First-principles data

- gas-phase dissociative ionization e⁻ + SiCpCl → SiCl + Cp⁺ + 2 e⁻: B2GP-PLYP-D3(BJ)//ωB97X-D3(BJ) (remark: not checked against measurements) thermodynamic threshold energy at 0 K 11.41 eV
- gas-phase dissociative electron attachment e⁻ + SnH2(NCMe) → SnH(NCMe)⁻ (as loosely held pieces) + H, NCMe: acetonitrile: PBE0-D3(BJ)//ωB97X-D3(BJ) (remark: not checked against measurements) thermodynamic threshold energy at 0 K 1.46 eV